monoclinic ZrO2 (P21/c), Ca on Zr's site next to a vacancy of O, charge -1, spin 1/2, on the O site with 3 Zr at a mean 2.09 Å, about C1 symmetry, nucleus: Zr with 7 O at 2.06 to 2.27 Å, 3.4 Å from the atom with the most spin
functional: HSE06
remark: not checked against measurements
quadrupole interaction constant eQV_zz/h for zirconium-91: -26.6 MHz
η: 0.32

oxygen vacancy in amorphous Ga–Zn–O (Ga:Zn = 5:1), 174-atom model no. 4
functional: HSE06 + transition-state theory with r2SCAN prefactors
remark: a learned potential made the glass; not checked against measurements; corrected for the glass's own relaxation
effective activation energy of defect diffusion, charge state +2, 100 to 400 °C: 1.62 eV

Si dangling bond (backed by three Si) with added OH near the HfSiO₄/Si(001) interface, 0.6 Å deep in Si, interface 2, bottom Si(001)/HfSiO₄ interface
functional: HISS
remark: one site in one model; the site was built around H, so may be tight; a lower structure may be missing; its depth differs with its charge; not checked against measurements
passivation ΔE referenced to molecular O₂ and H₂, midgap Fermi level of Si, negative if exothermic: -4.56 eV
passivation reaction energy ΔE_r (products minus reactants, H₂O source, 1/2 H₂ by-product, E_F at mid-gap of Si): -1.80 eV

Mo adatom on pseudomorphic 2 ML Co/Rh(111)
functional: transition-state theory on r2SCAN+rVV10 with PBEsol's prefactor
remark: not checked against measurements; it's partly embedded in the top layer; functionals disagree on its spin; the added element's arrangement is assumed
rate constant k_hop(25 °C) per path, easiest direction: 2500 s⁻¹
rate constant k_hop(100 °C) per path, easiest direction: 180000 s⁻¹
rate constant k_hop(250 °C) per path, easiest direction: 2.3e+07 s⁻¹
rate constant k_hop(400 °C) per path, easiest direction: 3.4e+08 s⁻¹

B-O bond-breaking reaction in wet etching of borosilicate glass (modeled as a B(OH)₂-OSi(OH)₃ cluster) by aqueous OH⁻, no added explicit waters, c(etchant) = 1 mol dm⁻³, via an associative pathway
functional: ωB97M-V/SMD//B3LYP-D4
remark: this method missed its lab check; with so few waters the barrier may be far off
gas-phase electronic energy term in the Gibbs free energy barrier ΔG‡ at 25 °C: 85.8 kJ/mol
continuum solvation correction ΔΔG_solv to the free-energy barrier at 25 °C: -31.3 kJ/mol
contribution of the zero-point energy change to the free energy of activation at 25 °C: -0.2 kJ/mol
thermal enthalpy component of the free energy barrier at 25 °C: -0.4 kJ/mol
activation entropy term −TΔS‡ at 25 °C: -0.6 kJ/mol

surface step W(CH₃)₆* + H* → W(CH₃)₅* + CH₄* on the (110) face of tungsten
functional: optB88-vdW//rev-vdW-DF2
remark: this method puts whole depositions too far uphill
Δ_rE for separately adsorbed species: -3.08 eV

nitrogen interstitial in the subsurface region of PtSi(011) (Si-terminated), b < a < c setting, N coverage 1.3 nm⁻², lowest-energy site 2.37–4.73 Å deep
functional: rev-vdW-DF2
lowest of the three N normal-mode frequencies in a rigid host: 466 cm⁻¹
intermediate frequency among the three frozen-host vibrational modes of the nitrogen atom: 606 cm⁻¹
highest of the three vibrational frequencies of N (host atoms fixed): 741 cm⁻¹

bismuth solute at the Σ11[1-10](332) symmetrical tilt grain boundary in face-centered cubic copper, 1.20 nm² per solute atom
functional: r2SCAN
remark: not checked against measurements
FS segregation energy with the solute in its most stable site on either fracture surface, substitutional site in bulk Cu as zero (negative = bound): -3.19 eV

*NH₃ → *NH₂ + *H on NH*-precovered Mo(321), 14.4 NH* nm⁻², periodic surface cell of 1.11 square nanometres
functional: harmonic transition-state theory on rev-vdW-DF2
remark: this method missed its lab check on clean surfaces' barriers; the search may have missed a lower arrangement of the layer
200 °C forward rate constant, log10(k/s⁻¹): 8.8
300 °C forward rate constant, log10(k/s⁻¹): 9.4
400 °C forward rate constant, log10(k/s⁻¹): 9.8
log10 of the reverse rate coefficient in s⁻¹ per surface site at 300 °C, for unit coverages of the reacting species: -2.7

SnO₂(110) (rutile, P4_2/mnm, clean surface), etch step *SnBr + HBr(g) → *SnBr-Br + H (on 1 O) (HBr splitting its H-Br bond; once the site has reacted with 1 HBr), lateral cell size: 1.29 nm²
functional: rev-vdW-DF2//r2SCAN+rVV10
remark: not checked against measurements; sensitive to the slab's thickness
reactant adsorption energy (negative if bound): -0.34 eV

cleavage of the Si–Si bond in the Si cluster model Si(OH)₃-SiF₃ by aqueous OH⁻, associative pathway, 3 additional explicit waters, etchant concentration 1 mol/L
functional: PBE0-D3(BJ)/SMD//B3LYP-D4
remark: this method missed its lab check
G(reactant complex) − G(separated reactants) at 25 °C: -36.7 kJ/mol
relative Gibbs free energy of TS1 (Si-O bond forming and 2 H transfers, 25 °C, separated reactants set to zero): 22.0 kJ/mol
G(first intermediate, adduct) − G(separated reactants) at 25 °C: -25.4 kJ/mol
free energy of the second transition state (Si–Si bond breaking) with respect to the isolated reactants at 25 °C: -9.1 kJ/mol
relative Gibbs energy ΔG of INT2 (bond cleaved, incoming group bound to the central atom, 25 °C, separated reactants as zero): -59.3 kJ/mol
ΔG(INT3) vs. separated reactants (bond broken, new group on the center, 25 °C): -1.3 kJ/mol

2H-WSe2 (P63/mmc), interstitial H, net spin 0 μB at charge +1 and 1 μB at charge 0
functional: DD-r2SCAN
remark: from an extrapolated curve; such barriers missed their lab check, and real ones can be far lower
height of the crossing point above the initial-state minimum in the configuration coordinate diagram, electron capture at q = +1: 0.01 eV
activation barrier for capture of an electron at charge +1, Marcus model: 0.00 eV
Marcus barrier for valence-band hole capture by the 0 charge state: 0.73 eV

substitutional N on an O site near the amorphous Al₂O₃/amorphous InGaZnO₄ interface, 0.6 Å from interface 2 on the amorphous InGaZnO₄ side
functional: TASK
remark: one site in one model; the glass itself may hold the carrier; includes a wider rearrangement of the stack; an unsure charge correction; its depth differs with its charge; the same calculation in HSE06 missed its lab check
thermodynamic transition level ε(+5/+1) relative to the valence band maximum of amorphous InGaZnO₄: 0.80 eV

AlF₃ (aluminum fluoride), primary knock-on aluminum atom, α-AlF₃ structure, struck atom bonded to 6 F, 176-atom cell, T = 0 K, recoil along [-0.73 1 -0.27 0.68] (four-index hexagonal axes), 43° off the nearest bond vector, passing 0.8 Å from the F atom 3.6 Å ahead, one 29.7 eV recoil run
functional: RPBE on r2SCAN geometries
remark: not checked against measurements
trajectory maximum of E_pot − E_pot(perfect crystal): 20.26 eV

amorphous In-Ga-Zn-O (In:Ga:Zn = 2:3:1), O atom (of a hydroxyl; neighbours In at 2.09 Å (which has 6 O), Ga at 2.15 Å (5 O), In at 2.29 Å (6 O); H at 0.978 Å; 0.98 Å from the defect) at interstitial H (charge +1; as a hydroxyl; nearest metals Ga at 2.5 Å, In at 2.6 Å, Ga at 2.7 Å, In at 2.9 Å and Ga at 2.9 Å)
functional: r2SCAN with half a core hole
remark: such values missed their lab check; a learned potential made the glass
O K-edge absorption onset shift relative to the same atom without the defect: 1.60 eV
O K-edge XAS centroid shift vs. the same atom in the defect-free structure: 1.54 eV

interstitial H near the orthorhombic HfO₂(100)/amorphous Al₂O₃ interface, 6.3 Å from interface 2 on the orthorhombic HfO₂ side, q = +1: bonded to 1 O, q = -1: bonded to 2 Hf
functional: HSE06
remark: one site in one model; a metastable level; the H stays a proton, with its electrons on the stack's own atoms; this method missed its lab check
trap level E_t(0/-1) referenced to E_V of orthorhombic HfO₂: 2.37 eV
(0/-1) transition level below the conduction band minimum of orthorhombic HfO₂: 3.66 eV
thermodynamic transition level ε(0/-1) relative to the valence band maximum of amorphous Al₂O₃: 1.80 eV
separation between the amorphous Al₂O₃ conduction-band edge and the 0/-1 trap level, E_C − E_t: 3.64 eV

the reaction cyclo[CH(SiH3)CHCHCHCH]* → cyclo[CH(SiH2)CHCHCHCH]* + H* on Si-terminated HfSi(210) (axes b < c < a)
functional: RPBE//rev-vdW-DF2
remark: the saddle has no imaginary mode on a rigid slab
forward barrier E_a,fwd, referenced to the adsorbed reactant: 0.49 eV
transition-state energy referenced to the vapour-phase reactant: -0.11 eV

substrate-free Hf₀.₅Zr₀.₅O₂ film with a thickness of 8 cation layers, cut parallel to the (011) plane of the polar Pca21 crystal, polar axis c, Hf and Zr in alternate planes, with 1 × (O added as a peroxide) on each face per 37 Å² cell, faces named by its polarization as cut
functional: r2SCAN+rVV10
remark: not checked against measurements; the film left that phase as it relaxed, and what it became depends on the search
vertical distance from cation layer 7 to cation layer 8, counted from the surface with positive bound charge: 1.149 Å

clean Ru(0001), band of the rock of CH3 bonded to N (mixed with the antisymmetric N-C stretch of CH3 bonded to N; the 3rd highest in wavenumber of 3 such; 6 modes per cell) at the reacting site after the step Ti(NMe2)4 → Ti(NMe2)3* + NMe2*, slab model with a cell area of 1.0 nm²
functional: r2SCAN+rVV10
remark: not checked against measurements; the product may have lower forms
infrared band strength per cell for out-of-plane polarisation: 0.8 km/mol

non-crystalline Ta₃N₅, reaction Ta-N + H2 → Ta-H + H-N of one molecule with one Ta-N bond, at one 2.2 Å bond picked for a low transition state and for a low product, with the attacked Ta bonded to 6 N, and the leaving N to 3 Ta at angles of 94° and 172° to the bond, before the molecule comes
functional: r2SCAN+rVV10
remark: a learned potential made the glass
Bader effective charge of the Ta being attacked: 2.58 e
QTAIM charge of the leaving N atom: -1.48 e

amorphous BN with sp² bonding, reaction B-N + HBr → B-Br + H-N of one molecule with one B-N bond, one representative bond, d(B–N) = 1.44 Å, forming ∠B–N–B = 110° and 119°, attacked B bound to 3 N, leaving N to 3 B
functional: r2SCAN+rVV10
remark: this method missed its lab check on reaction energies; the glass is a bond-switching model
change in Gibbs free energy on reaction at 1 bar per gaseous species and 25 °C: 2.32 eV
change in Gibbs free energy on reaction at 1 bar per gaseous species and 400 °C: 2.94 eV
change in Gibbs free energy on reaction at 1 bar per gaseous species and 900 °C: 3.74 eV

bare Ir(111), O atom (in C5O5W; bonded to C; O-C 1.14 Å; one of 3 alike) of the adsorbed product of the step W(CO)6 → W(CO)5* + CO*, coverage 0.98 per nm²
functional: PBEsol ΔSCF on r2SCAN+rVV10 geometries
remark: its lab check passed, but had no case like this; the product may have lower forms
binding energy of the O 1s photoemission line (zero at the Fermi level, calibrated using one measured line): 532.13 eV

Ti₅Si₃ (titanium silicide) (P6₃/mcm, No. 193), Ge replacing Si
functional: PBEsol on r2SCAN geometries
remark: not checked against measurements
dissolution energy of Ge with elemental bulk Ge and Si as reference states: 0.17 eV

non-crystalline GeSe, reaction Ge-Se + HF → Ge-F + H-Se of one molecule with one Ge-Se bond, at one Ge–Se bond (2.37 Å) chosen for its low-lying transition state, where the attacked Ge has 2 Se and 2 Ge neighbors and the leaving Se has 2 Ge neighbors and a bond angle of 113°
functional: r2SCAN+rVV10
remark: a learned potential made the glass; other bonds change too; the highest of 2 saddles; the attacked bond doesn't fully break
zero-point energy correction to the transition-state energy relative to the free gas and the empty glass: -0.03 eV